First-principles data

SnGeBi4Se8, atomically thin sheet by DFT (PBEsol) → lattice constant a 4.081 Å, lattice constant b 7.062 Å, mean distance to the nearest neighbour 2.814 Å, height between the outermost atoms 10.59 Å
La2CuIrAs2O2 in P-4m2, -1.5% biaxial strain parallel to (001) by DFT (PBEsol) → density of states within about 0.2 eV of the Fermi level 0.441 states/eV per atom, energy relative to the unstrained cell 3.643 meV/atom, mean in-plane stress, positive in tension -2.110 GPa
HfMnIrGe in F-43m by vdW-DF3-opt1 → computed band gap 0.00 eV
C6H5AsO3 in P2_1/m, at 1 gigapascals by r2SCAN0 → computed smallest direct gap 4.039 eV
barium titanium ruthenium oxide (Ba4TiRuO8) in Cmmm, -1.5% strain along the [010] axis, no transverse cell relaxation by DFT (r2SCAN) → computed band gap 0.29 eV
Mg3Zn3S2Se4 in P3m1, at 4 gigapascals by hybrid DFT (HSE06) → volume 22.1 Å³ per atom
KrF3 in P2_1/c, at 1.5 gigapascals by r2SCAN+D3(BJ) (remark: without LO-TO splitting) → highest zone-center phonon frequency 586 cm⁻¹
MgCd3Zn2O6 in Cm by DFT (r2SCAN) → volume 13.9 Å³ per atom
In4NAs2Sb in P-4m2 by MACE-MPA-0 (machine-learned potential) → formation energy 0.00 eV per atom
barium palladium antimonide (BaPd2Sb2) in I4/mmm, [100] axis strained uniaxially by +2.4% by MS-B86bl → computed band gap 0.00 eV
nickel indium antimonide (Ni6InSb) in P4/mmm by DFT (r2SCAN) → volume 12.6 Å³ per atom
GaAs5Se6Te3 in P3m1, +1.5% biaxial strain parallel to (0001) by MACE-MPA-0+D3(BJ) (machine-learned potential) → volume 24.1 Å³ per atom
HfNbS2Te2 in P3m1 by hybrid DFT (HSE06) (remark: doubtful: it includes the strain energy of another functional's geometry) → formation energy -1.03 eV per atom
Rh-Tl compound Rh7Tl in Fm-3m by DFT (PBEsol) → density of states within about 0.2 eV of the Fermi level 1.106 states/eV per atom, shear modulus (Hill average) 128.1 GPa, Young's modulus (Hill average) 329.1 GPa, elastic constant C11 371.3 GPa, elastic constant C12 197.2 GPa, elastic constant C44 165.9 GPa
alpha-cristobalite germania in P4_12_12, [100] axis strained uniaxially by +2% by DFT (PBEsol) → computed band gap 3.38 eV [experimental value: unstrained GeO2 (rutile, P42/mnm): optical gap = 5.35 eV (direct-allowed transition)]
CBr3F (tribromofluoromethane) in Pnma by vdW-DF-cx → computed band gap 3.27 eV
copper manganese titanium sulfide (Cu2MnTiS4) in Fmm2, lattice parameters set to Cu2MnZrS4 values by DFT (PBEsol) → transverse speed of sound in a polycrystal 2.306 km/s, elastic Debye temperature 287.6 K
Zn-Al-Ga compound Zn8AlGa in C2/m, -1% biaxial strain parallel to (001) by r2SCAN+D4 → density of states within about 0.2 eV of the Fermi level 0.272 states/eV per atom, mean in-plane stress, positive in tension -1.391 GPa
yttrium tantalum germanide (YTaGe) in I4/mmm by DFT (r2SCAN) → density of states within about 0.2 eV of the Fermi level 0.910 states/eV per atom
Ti3Pd5 in P4/mmm, at 20 GPa by DFT (PBEsol) → volume 13.8 Å³ per atom
BaSrH2Br4 in P1, P1 configuration, 50% heteroatomic pairs by rMS-RPBEl (remark: doubtful: it includes the strain energy of another functional's geometry) → energy relative to the Pm order 3.520 meV/atom
Ir-Ni compound Ir3Ni2 in I4/mmm by PET-OMat-S (machine-learned potential) → shear modulus (Hill average) 141.5 GPa, Young's modulus (Hill average) 362.1 GPa, elastic constant C11 485.5 GPa, elastic constant C12 162.4 GPa, elastic constant C13 212.0 GPa, elastic constant C33 337.6 GPa
Co-Ni-Ag compound CoNi3Ag4 in R3m by PET-OMat-S (machine-learned potential) → volume 14.3 Å³ per atom
Ru-Ga compound Ru8Ga in I4/mmm by DFT (r2SCAN) → volume 13.7 Å³ per atom